With r2SCAN+U, we obtain for BaMn₂O₄ (P2₁/m) an average QTAIM atomic volume of Ba of 25.2 Å³, an average QTAIM atomic volume of Mn of 8.2 Å³ and an average QTAIM atomic volume of O of 14.0 Å³. Calculations on Mg₃Rh₂Ag (P4/mmm) with r²SCAN yield an average QTAIM atomic volume of Mg of 5.4 Å³, an average QTAIM atomic volume of Rh of 26.0 Å³ and an average QTAIM atomic volume of Ag of 25.9 Å³. With r2SCAN+rVV10, we obtain for K2LiCdBr5 (Cmc21) an average QTAIM atomic volume of K of 21.3 Å³, an average QTAIM atomic volume of Li of 3.8 Å³, an average QTAIM atomic volume of Cd of 17.4 Å³ and an average QTAIM atomic volume of Br of 39.7 Å³. Calculations on Mo2SeS3 (P3m1) with r2SCAN+rVV10 yield an average QTAIM atomic volume of Mo of 12.7 Å³, an average QTAIM atomic volume of Se of 22.9 Å³ and an average QTAIM atomic volume of S of 21.2 Å³.